First-principles data

We ran r2SCAN+rVV10 on (In, V) co-doped rutile TiO2 with 1 In and 1 V on Ti sites in 16 formula units (most stable configuration found, cell and ions fully relaxed, Cm symmetry) (remark: not checked against measurements) and found that its mean bond distance around Ti is 1.950 Å, its shortest nearest-neighbour bond length at Ti sites is 1.833 Å, its effective coordination number (ECoN) of Ti is 5.8, its maximum deviation of titanium from its ideal crystallographic position is 0.17 Å, its mean bond distance around In is 2.110 Å and its shortest nearest-neighbour bond length at In sites is 2.093 Å.
When a rutile TiO2 supercell (16 formula units) with 1 Lu substituting for Ti and 1 F for O (most stable configuration found, cell and ions fully relaxed, Cm symmetry) is calculated with r2SCAN+rVV10 (remark: not checked against measurements; the rutile cell can't hold a distortion that may lower it), the mean bond distance around Ti is 1.953 Å, the shortest nearest-neighbour bond length at Ti sites is 1.799 Å, the effective coordination number (ECoN) of Ti is 5.9, the maximum deviation of titanium from its ideal crystallographic position is 0.22 Å, the mean bond distance around Lu is 2.121 Å and the shortest nearest-neighbour bond length at Lu sites is 2.106 Å.